H-terminated Si(111) (one H per surface Si atom), etch step (*Si)Si(OH)3 + H2O(g) → *SiH + Si(OH)4(g) (H2O breaking the last Si-Si back bond; once the site has reacted with 2 H2O), 1.15 nm² cell by r2SCAN+rVV10 (remark: its k-points omit Γ, so the gap may be too wide; may include the relief of strain in an etched pit) → vacuum-aligned highest occupied level of the product slab, free of gaseous products -5.07 eV, lowest unoccupied energy level of the slab relative to vacuum after the reaction step and removal of any gaseous product -3.58 eV
OH-terminated amorphous SiO2 (4.1 OH nm⁻²), full inhibitor layer of phenylphosphonic acid (bound by PhPO3H2 + OH* → PC6H6O3* + H2O), 1.45 nm² cell, 3.4 molecules per nm² by r2SCAN+rVV10 (remark: one patch of a glass that a learned potential made; the slab has a lower form) → highest occupied level of the slab relative to vacuum -6.05 eV, lowest unoccupied eigenvalue of the slab, aligned to the vacuum level -1.71 eV